Crystal; Space group; Case; Theory; Remark; Result; experimental value
Ga3 In1 S4; P3m1; I_S center (site 3 of 4), 1 in 16; r²SCAN+D3(BJ); -; "total magnetization of the cell 0.998 μB; largest atomic spin magnetic moment 0.090 μB"; -
tetragonal silver gallium disulfide; -; (110)-oriented surface, 8.0 Å film; PET-OMAD-S (machine-learned potential); -; surface energy γ 0.41 J/m^2; -
Ag1 Cl6 Cs1 In1 Rb1; F4̄3m; -; r2SCAN; doubtful: it includes the strain energy of another functional's geometry; formation energy from the elements -1.66 eV atom⁻¹; -
Te (tellurium); Pm3̄m; (001)-oriented surface, 19.2 Å film; PBE; -; E_vac − E_F 4.68 eV; Te (P3121): work function 4.72 eV